DFT results

Within transition-state theory on optB88-vdW//r2SCAN+rVV10 (no better than guessing on published processes), the initial uptake of bis(cyclopentadienyl)dihydridomolybdenum after the inhibitor (dimethylamino)trimethylsilane (100 Pa; a layer with a one-molecule gap in each cell wherever it stays) on bare Mo(110) surface versus an amorphous Si₃N₄ surface with 4.3 NH₂ per nm² and 4.3 NH per nm² (precursor pressure of 10 Pa) (remark: r2SCAN+rVV10 missed its lab check on sticking probabilities; first steps on ideal surfaces, not a film's selectivity; one patch of a glass that a learned potential made; the slab has a lower form; this approach missed its lab check on selectivity; uptake on Mo(110) may be too high) is found to have an orders of magnitude by which uptake on Mo(110) is faster than on Si₃N₄ at 150 °C of 18.5, an orders of magnitude by which uptake on Mo(110) is faster than on Si₃N₄ at 250 °C of 16.1 and an orders of magnitude by which uptake on Mo(110) is faster than on Si₃N₄ at 350 °C of 14.3.